First-principles data

Task: estimate the DD-r2SCAN result for Cr_Zn in wurtzite ZnO (space group No. 186) (total magnetization (μB): 2 for q = +2, 3 for q = +1).
Answer: double donor level (2+/+) above Ev 1.65 eV and double donor level (2+/+) below Ec 1.70 eV

Task: estimate the DD-RSH-CAM result for Sn_Se in clausthalite (PbSe) (remark: spin-orbit coupling matters here, and is left out; a charge may not be stable; a lower state may be missing; this method missed its lab check).
Answer: transition level (4+/2−) above Ev 0.21 eV and transition level (4+/2−) below Ec 0.33 eV

Task: estimate the r²SCAN result for the Al_Si-Sn_Si complex in α-quartz SiO2 (space group No. 154) (total magnetization (μB): 1 for q = 0, 0 for q = -1) (remark: the pair isn't bound at some charges; this method missed its lab check).
Answer: acceptor level (0/−) above Ev 0.91 eV and acceptor level (0/−) below Ec 5.70 eV

Q: What does G₀W₀@r2SCAN + r2SCAN+rVV10 relaxation energies give for Rh_Al in ordered AlSb0.75As0.25 (space group No. 215) (alloy with an ordered atomic arrangement) (remark: spin-orbit coupling matters here, and is left out; less sure for a partly filled d or f shell; a lower state may be missing; not converged with the cell's size; not checked against measurements)?
A: The donor level (+/0) above Ev is 0.50 eV and the acceptor level (0/−) above Ev is 1.15 eV.

Task: estimate the r2SCAN+rVV10 with HSE06 band edges + a hydrogenic model with r2SCAN's band mass result for interstitial Ag in BiSbTe3 (space group P2/m) (an ordered alloy) (remark: an unsure finite-size correction; a lower state may be missing; spin-orbit coupling matters here, and is left out; less sure for a partly filled d or f shell; this method missed its lab check).
Answer: donor level (+/0) above Ev 0.60 eV and donor level (+/0) below Ec 0.00 eV

Task: estimate the r2SCAN with HSE06 band edges result for Fe_Li in ferroelectric LiNbO3 (space group No. 161) (remark: less sure for a partly filled d or f shell; a lower state may be missing; the carriers may be the host's own; a charge may not be stable; the host's gap is unsure; this method missed its lab check).
Answer: transition level (5+/4+) above Ev 0.64 eV and transition level (5+/4+) below Ec 4.40 eV

Q: What does DD-r2SCAN give for the Ga_Ge-S_Ge complex in alpha-Ge (total magnetization (μB): 0 for q = +1, 1 for q = 0) (remark: depends on the cell's size)?
A: The donor level (+/0) above Ev is 0.48 eV and the donor level (+/0) below Ec is 0.22 eV.

Q: What does r2SCAN+rVV10 with HSE06 band edges give for Pb on Hf's site in 1T-HfS2 (space group P-3m1) (remark: spin-orbit coupling matters here, and is left out; a charge may not be stable)?
A: The double acceptor level (−/2−) above Ev is 0.91 eV and the double acceptor level (−/2−) below Ec is 0.94 eV.

Q: What does DD-r2SCAN give for the Be_Ga-Zn_Ga complex in beta-Ga2O3 (most stable geometry for each charge state) (remark: not checked against measurements)?
A: The acceptor level (0/−) above Ev is 1.74 eV, the d(ET − EV)/dp, 0/-1 level is -22 meV/GPa and the pressure dependence of the (0/-1) level depth below EC, d(EC − ET)/dP is 67 meV/GPa.

Task: estimate the HSE result for an adatom of Cl on free-standing monolayer SnO (remark: one charge is never the lowest in HSE06 (negative U); such values missed their lab check).
Answer: donor level (+/0) above Ev 1.95 eV, donor level (+/0) below Ec 2.04 eV, ε(+1/0) vs. vacuum -4.15 eV, acceptor level (0/−) above Ev 1.33 eV, acceptor level (0/−) below Ec 2.66 eV and ε(0/-1) vs. vacuum -4.77 eV

Task: estimate the HSE result for As on La's site in cubic La2O3 (space group Ia-3) (on the 8a site with 6 O neighbours at a mean 2.45 Å) (remark: r2SCAN misplaces the host's 4f levels; the host's gap may be too narrow).
Answer: transition level (2+/0) above Ev 2.07 eV and transition level (2+/0) below Ec 2.88 eV

Q: What does HSE give for Pb_C in Si2CN4 (space group No. 41) (remark: spin-orbit coupling matters here, and is left out; a charge may not be stable; the carriers may be the host's own; the host's gap may be too narrow)?
A: The triple acceptor level (2−/3−) above Ev is 5.74 eV and the triple acceptor level (2−/3−) below Ec is 0.04 eV.

Q: What does DD-RSH-CAM give for Sr_Zn in ordered ZnSe0.25S0.75 (space group No. 215) (alloy with an ordered atomic arrangement) (remark: a charge may not be stable)?
A: The transition level (2+/0) above Ev is 0.17 eV and the transition level (2+/0) below Ec is 3.54 eV.

Q: What does r2SCAN with HSE06 band edges give for Fe on Hf's site in HfO2 (space group Pca21) (remark: less sure for a partly filled d or f shell; a charge may not be stable; the host's gap may be too narrow; this method missed its lab check)?
A: The transition level (3−/4−) above Ev is 5.57 eV and the transition level (3−/4−) below Ec is 0.51 eV.

Q: What does DD-RSH-CAM give for B_O in rhombohedral perovskite LaAlO3 (remark: r2SCAN misplaces the host's 4f levels; the host's gap may be too wide)?
A: The triple acceptor level (2−/3−) above Ev is 5.51 eV and the triple acceptor level (2−/3−) below Ec is 0.91 eV.

Task: estimate the r²SCAN result for the Al_Mg-B_Mg complex in magnesium oxide (MgO) (space group No. 225) (most stable geometry for each charge state) (remark: not checked against measurements).
Answer: double donor level (2+/+) above Ev 4.47 eV, d(ET − EV)/dp, +2/+1 level -13 meV/GPa and pressure dependence of the (+2/+1) level depth below EC, d(EC − ET)/dP 75 meV/GPa